Calculated properties

Na4NpO5 in I4/m was studied in Boltzmann equation in r2SCAN+U (remark: without scattering by spins), where its lattice thermal conductivity in r2SCAN+U at 300 K in the worst direction equals 5.41 W/(m K) and its mean lattice thermal conductivity at 300 K by the Boltzmann equation in r2SCAN+U equals 6.30 W/(m K).
Within Boltzmann equation in r2SCAN+U, zeta-vanadium pentoxide (temperature: 300) is found to have a lattice thermal conductivity in r2SCAN+U at 300 K in the worst direction of 2.67 W/(m K), a ratio of the lattice thermal conductivity in r2SCAN+U at 300 K in the best direction to that in the worst of 3.2, a mean width of the phonons, as a share of their frequency, in r2SCAN+U at 300 K of 2.6 % and a share of the lattice thermal conductivity that is tunnelling between modes at 300 K by the Boltzmann equation in r2SCAN+U of 9.97 %.